First-principles data

Ag2Cu3Ge (R-3m, no. 166)
functional: PET-OMat-S (machine-learned potential)
bulk modulus: 105 GPa

Fr2NbSeI5 (I4mm, no. 107)
functional: DFT-PBEsol
bulk modulus: 11 GPa

ZrAuAl (P63mc, no. 186)
functional: DFT-PBEsol
bulk modulus: 130 GPa

SrAs2Se4 (P1)
functional: DFT-PBEsol
bulk modulus: 19 GPa

Ba4SbTe2I (I4/mmm, no. 139)
functional: DFT-PBEsol
bulk modulus: 29 GPa

MnAu7 (I4/mmm, no. 139)
functional: DFT-PBEsol
bulk modulus: 165 GPa

SrLuZn2Ga2 (P-3m1, no. 164)
functional: DFT-PBEsol
bulk modulus: 60 GPa

Ti2Cu2InGa (P-6m2)
functional: PET-OMAD-S (machine-learned potential)
bulk modulus: 117 GPa

Mg2Cd4S3Se3 (P3m1, no. 156)
functional: DFT-PBEsol
bulk modulus: 54 GPa

CaPtP (I41md, no. 109)
functional: MACE-MPA-0 (machine-learned potential)
bulk modulus: 99 GPa

Ba2CuZnAl2 (P-6m2, no. 187)
functional: PET-OMAD-S (machine-learned potential)
bulk modulus: 38 GPa

MgCd2Zn3Se6 (Pmm2)
functional: DFT-PBEsol
bulk modulus: 57 GPa

KAlSe2O8 (C2/m)
functional: SevenNet-0 (machine-learned potential)
bulk modulus: 33 GPa

Y2ScCu3 (P4/mmm)
functional: PET-OMAD-S (machine-learned potential)
bulk modulus: 78 GPa

Mg2Al2Se3Te2 (P-3m1, no. 164)
functional: rVV10
bulk modulus: 34 GPa

Al3GaN4 (Cm)
functional: DFT-PBEsol
bulk modulus: 199 GPa

Tl2Ag2SeTe (P-6m2, no. 187)
functional: MACE-MPA-0 (machine-learned potential)
bulk modulus: 30 GPa

Sn3Pb3Si2 (P3m1, no. 156)
functional: MACE-MPA-0 (machine-learned potential)
bulk modulus: 32 GPa

RbCaIrH6 (F-43m)
functional: MACE-MPA-0 (machine-learned potential)
bulk modulus: 41 GPa

Mg2SnGeAs4 (I-4, no. 82)
functional: PET-MAD-S 1.6 (machine-learned potential)
bulk modulus: 54 GPa

AlSbO4 (I-4, no. 82)
functional: DFT-r2SCAN
bulk modulus: 18 GPa

SrMgGa4 (P-6m2)
functional: DFT-HSE06
bulk modulus: 46 GPa

W2RuCu (Cmmm, no. 65)
functional: DFT-PBEsol
bulk modulus: 291 GPa

Zn2Hg2SeTe3 (P3m1)
functional: DFT-PBEsol
bulk modulus: 47 GPa

ScZr3C (Pm-3m, no. 221)
functional: PET-OMAD-S (machine-learned potential)
bulk modulus: 113 GPa

LiYSe2 (P3m1, no. 156)
functional: PET-MAD-S 1.6 (machine-learned potential)
bulk modulus: 38 GPa

RbNa2TeH (P4/mmm)
functional: MACE-MPA-0 (machine-learned potential)
bulk modulus: 24 GPa

V5Si (Cmmm, no. 65)
functional: DFT-PBEsol
bulk modulus: 204 GPa

In5GaAs6 (P31m, no. 157)
functional: PET-MAD-S 1.6 (machine-learned potential)
bulk modulus: 57 GPa

CaInGaTe4 (I-4, no. 82)
functional: DFT-PBEsol
bulk modulus: 24 GPa

SnSi4C (Imm2, no. 44)
functional: PET-OMat-S (machine-learned potential)
bulk modulus: 92 GPa

Mo3P (Pm-3n, no. 223)
functional: PET-MAD-S 1.6 (machine-learned potential)
bulk modulus: 229 GPa